Simulation summary

Compound  Space group  System  Theory  Remark  Result  expt.
bromine–krypton neutral-atom pair in isolation  -  minimum-energy electronic state among those found  scalar-relativistic r2SCAN  -  highest occupied molecular orbital energy at a separation of 2.2 Å -5.44 eV; highest occupied molecular orbital energy at a separation of 2.4 Å -6.52 eV; highest occupied molecular orbital energy at a separation of 2.6 Å -7.19 eV; highest occupied molecular orbital energy at a separation of 2.8 Å -7.31 eV; highest occupied molecular orbital energy at a separation of 3 Å -7.43 eV  -
strontium-doped wurtzite ZnO (8.33% of cation sites)  -  zero stress, one Zn₄₄Sr₄O₄₈ SQS supercell, coherent switching path through the planar layered-hexagonal structure  r²SCAN  the same calculation in r2SCAN+rVV10 missed its lab check; real films switch at far lower fields  Ec,int from the path's maximum slope, forward direction 19.4 MV/cm; backward intrinsic coercive field (maximum-slope estimate from the switching path) 19.3 MV/cm  -
three-step thermal Rh ALD on Rh(111) (cyclopentadienylbis(ethylene)rhodium(I), then HI, then H₂)  -  doses: 10 Pa for 2 s then 100 Pa for 10 s then 100 Pa for 10 s, with 5 s purges  a mean-field microkinetic model on r2SCAN+rVV10//rev-vdW-DF2 (worse than guessing on published processes)  this model missed its lab check; the model has no sink for the precursor's carbon, so any that stays limits growth; no sign that the precursor is stable; the slab's lower magnetic state isn't used  ALD process window, max. temperature (50–400 °C scanned) 400 °C  -
the gas-phase dissociative ionization e⁻ + NiBr → Ni + Br⁺ + 2 e⁻  -  -  B2GP-PLYP-D3(BJ)//ωB97X-D3(BJ)  not checked against measurements; includes a large, rough spin-orbit shift  thermochemical onset at 0 K 15.05 eV  -
platinum (Pt)  #225  (775) face, unreconstructed (111) vicinal  GGA-PBEsol  not checked against measurements  WF 5.70 eV  Pt (Fm-3m): work function 5.32 eV (effective work function)
first transition state in the aqueous cleavage of the Ge-H bond of Ge(OH)3-H by HF  -  3 further explicit waters, etchant at 1 mol/L, associative path; at this point: Ge-F forms and 2 H transfers  ωB97M-V/SMD//B3LYP-D4  -  WBI of the Ge–H bond to the leaving group 0.88; intrinsic atomic orbital partial charge on the central germanium atom 1.48 e; partial charge on the leaving hydrogen from intrinsic atomic orbital analysis -0.10 e; Ge-F Wiberg bond order (forming bond) 0.21  -
adsorbed NH₂NH on Cu(111)  -  -  rev-vdW-DF2  this method missed its lab check  energy of formation from NH₃(g) and H₂(g) 1.36 eV  -
gas-phase dissociative ionization e⁻ + InBr3(SMe2) → InBr3 + Me2S⁺ + 2 e⁻  -  -  r2SCAN-D4//ωB97X-D3(BJ)  not checked against measurements  thermochemical onset at 0 K 9.49 eV  -